Mg2InCr3S8 [R-3m], at 300 K; r2SCAN meta-GGA; 50% thermal conductivity accumulation frequency at 100 nm grain size: 81 cm^-1; 90% thermal conductivity accumulation frequency at 100 nm grain size: 221 cm^-1